Calculated properties

Within r²SCAN, Y3Rh8Sn in R3m is found to have a hyperbolic window width of 0.00 eV and an average interband ε₂ between 800 and 2500 nm of 60.